Simulation summary

When the Se–Zn complex (Se_{Si}–Zn_{Si}) in c-silicon (net spin 1 μB at charge +1 and 0 μB at charge 0) is calculated with HSE (remark: from an extrapolated curve; such values missed their lab check), the lattice relaxation energy in charge state +1, starting from the relaxed structure of charge state 0 is 0.11 eV and the HR factor, q = +1, starting at the q = 0 geometry is 4.8.
When the Hf–vacancy complex (Hf_{Si}–V_{N}) in beta-silicon nitride (on the N site with 3 Si neighbours at a mean 1.74 Å, net spin 0 μB at charge -1 and 1 μB at charge -2, in a metastable form at charge -1) is calculated with HISS (remark: such values missed their lab check), the lattice relaxation energy in charge state -1, starting from the relaxed structure of charge state -2 is 0.69 eV, the HR factor, q = -1, starting at the q = -2 geometry is 13, the effective mode energy in charge state -1, one-dimensional -1/-2 configuration coordinate is 43 meV, the lattice relaxation energy in charge state -2, starting from the relaxed structure of charge state -1 is 0.67 eV, the HR factor, q = -2, starting at the q = -1 geometry is 13 and the effective mode energy in charge state -2, one-dimensional -1/-2 configuration coordinate is 42 meV.
We ran DD-r2SCAN on W replacing Al (W_{Al}) in corundum (alumina) (net spin 0 μB at charge +3 and 1 μB at charge +2) (remark: a lower state was found; such values missed their lab check) and found that its lattice relaxation energy in charge state +3, starting from the relaxed structure of charge state +2 is 1.31 eV, its HR factor, q = +3, starting at the q = +2 geometry is 16, its effective mode energy in charge state +3, one-dimensional +3/+2 configuration coordinate is 72 meV, its lattice relaxation energy in charge state +2, starting from the relaxed structure of charge state +3 is 1.33 eV, its HR factor, q = +2, starting at the q = +3 geometry is 17 and its effective mode energy in charge state +2, one-dimensional +3/+2 configuration coordinate is 71 meV.
When a N-on-B antisite (N_{B}) in zincblende boron nitride (net spin 1 μB at charge -1 and 0 μB at charge -2, in a metastable form at charge -2) is calculated with DD-r2SCAN (remark: such values missed their lab check), the lattice relaxation energy in charge state -1, starting from the relaxed structure of charge state -2 is 0.79 eV, the HR factor, q = -1, starting at the q = -2 geometry is 8.2, the effective mode energy in charge state -1, one-dimensional -1/-2 configuration coordinate is 88 meV, the lattice relaxation energy in charge state -2, starting from the relaxed structure of charge state -1 is 0.93 eV, the HR factor, q = -2, starting at the q = -1 geometry is 9.3 and the effective mode energy in charge state -2, one-dimensional -1/-2 configuration coordinate is 93 meV.